orthorhombic Ge3Te4 in Pnma, no. 62; DFT-HSE06; calculated bandgap 0.35 eV
rhombohedral Ta3Nb3Sn2 in R32, no. 155, (10-14) surface; DFT-r2SCAN; γ_surf 2.02 J/m²
Heusler Co2TiSn; DFT-r2SCAN; magnetization M 0.50 μ_B/atom; vs measured: saturation moment per atom 0.482 μB (L2_1)
trigonal CaAlSiH in P3m1, no. 156; r2SCAN+rVV10; mass density 2.31 g/cm^3; energy relative to competing phases 4 meV atom⁻¹; cohesive energy E_c 3.76 eV per atom
orthorhombic Sc5Ge2Bi2 in Cmce, no. 64; isotropic Eliashberg theory in r2SCAN; superconducting T_c within the isotropic approximation to Eliashberg theory 0.0 K
tetragonal AgCuZnSnTe4 in I-4, no. 82; r2SCAN+rVV10 (remark: without scattering by electrons); a-axis lattice thermal conductivity at 300 K (r2SCAN, phonon BTE) 3.62 W/mK; lattice thermal conductivity along the b axis at 300 K (BTE, r2SCAN) 3.62 W/mK; κ_L,c(300 K) from DFT (r2SCAN) + phonon BTE 2.99 W/mK; mean κ_lat at 300 K with no phonon–isotope scattering (r2SCAN phonon BTE) 3.44 W/mK; lattice thermal conductivity along the most conductive direction at 300 K (BTE, r2SCAN) 3.62 W/mK
cubic GeSi7 in P-43m, no. 215; r2SCAN+rVV10; formation energy 0.00 eV per atom
triclinic CsGeTaSe3S2 in P-1, no. 2, spin-unpolarized; DFT-r2SCAN; formation energy -0.94 eV per atom
rhombohedral Sc3InS6 in R3, no. 146; r2SCAN+rVV10; formation energy -1.81 eV per atom
MgHfO3 in R3c, (11-20) surface; DFT-r2SCAN; ionisation energy 6.81 eV
inverse spinel Mg2SnO4 in Imma, no. 74, (101) surface; DFT-r2SCAN; γ_surf 1.56 J/m²
La2Zn5Sn in Cmcm; DFT-r2SCAN; shear modulus 43 GPa; elastic modulus (E) 108 GPa